Formula & System & Method & Remark & Height of the monolayer's topmost atom above that of the uncoated surface, excluding hydrogen atoms [angstrom] \\
\hline
unmodified gold (111) & ordered monolayer of the phosphonic acid C2H7O3P (R-PO(OH)2 → RPO3H* + ½ H2, R = ethyl), surface density 3.92 molecules per nm², 2 in each cell & rev-vdW-DF2 & this kind of calculation missed its lab check; without the herringbone reconstruction & 4.9 \\
bare rutile TiO2(110) & ordered monolayer of the phosphonic acid C2H7O3P (R-PO(OH)2 → RPO3H* + H*, R = ethyl, H* on a surface anion), surface density 3.49 molecules per nm², 2 in each cell & rev-vdW-DF2 & this kind of calculation missed its lab check; sensitive to the slab's thickness; protons moved, so the layer isn't quite the equation's product & 3.3 \\
unmodified silver (111) & ordered monolayer of the phosphonic acid C11H26NO3P (R-PO(OH)2 → RPO3H* + ½ H2, R = 11-aminoundecyl), surface density 3.47 molecules per nm², 1 in each cell & rev-vdW-DF2 & this kind of calculation missed its lab check & 12.2 \\
bare W(110) & ordered monolayer of the carboxylic acid C12H22O2 (R-COOH → RCOO* + ½ H2, R = undec-10-enyl), 4.72 molecules per nm², 1 per cell & rev-vdW-DF2 & this kind of calculation missed its lab check; a carboxylate has bent over, and binds through its carbon too & 13.3 \\
unmodified ruthenium (0001) & ordered monolayer of the phosphonic acid C10H6F17O3P (R-PO(OH)2 → RPO3H* + ½ H2, R = 1H,1H,2H,2H-perfluorodecyl), surface density 2.27 molecules per nm², 1 in each cell & rev-vdW-DF2 & this kind of calculation missed its lab check & 11.6 \\
pristine (110) face of RuAl & ordered monolayer of the thiol C12H23F3S (R-SH → RS* + ½ H2, R = 12,12,12-trifluorododecyl), surface density 3.99 molecules per nm², 1 in each cell & rev-vdW-DF2 & this kind of calculation missed its lab check; r2SCAN+rVV10's magnetism here may be an artefact & 14.3 \\
bare rutile SnO2(110) & ordered monolayer of the carboxylic acid C7HF5O2 (R-COOH → RCOO* + H*, R = pentafluorophenyl, H* on a surface anion), surface density 3.11 molecules per nm², 2 in each cell & rev-vdW-DF2 & this kind of calculation missed its lab check; sensitive to the slab's thickness & 6.7 \\
unmodified platinum (111) & ordered monolayer of the alkyne C14H26 (R-C≡CH → RCC* + ½ H2, R = dodecyl), surface density 4.28 molecules per nm², 2 in each cell & rev-vdW-DF2 & this kind of calculation missed its lab check & 13.7 \\
unmodified aluminum (111) & ordered monolayer of the sulfonic acid C4H10O3S (R-SO3H → RSO3* + ½ H2, R = butyl), surface density 4.84 molecules per nm², 1 in each cell & rev-vdW-DF2 & this kind of calculation missed its lab check & 7.3 \\
bare RuO2(110) & ordered monolayer of the sulfonic acid C6H6O3S (R-SO3H → RSO3* + H*, R = phenyl, H* on a surface anion), 2.55 molecules per nm², 1 per cell & rev-vdW-DF2 & this kind of calculation missed its lab check; r2SCAN+rVV10's magnetism here may be an artefact; without spin, though the layer may be magnetic & 4.3 \\
unmodified iridium (111) & ordered monolayer of the carboxylic acid C13H26O2 (R-COOH → RCOO* + ½ H2, R = dodecyl), surface density 5.24 molecules per nm², 1 in each cell & rev-vdW-DF2 & this kind of calculation missed its lab check & 18.0 \\
pristine (10-10) face of GaN & ordered monolayer of the thiol C4H10S (R-SH → RS* + H*, R = butyl, H* on a surface anion), surface density 2.43 molecules per nm², 2 in each cell & rev-vdW-DF2 & this kind of calculation missed its lab check & 3.7 \\
pristine (100) face of MgO & ordered monolayer of the amine C6H7N (R-NH2 → RNH2*, R = phenyl), surface density 4.55 molecules per nm², 2 in each cell & rev-vdW-DF2 & this kind of calculation missed its lab check; not every molecule is bonded to the surface & 5.8 \\
bare Pd(111) & ordered monolayer of the thiol C4H10S (R-SH → RS* + ½ H2, R = butyl), 3.81 molecules per nm², 1 per cell & rev-vdW-DF2 & this kind of calculation missed its lab check; r2SCAN+rVV10's magnetism here may be an artefact & 5.2 \\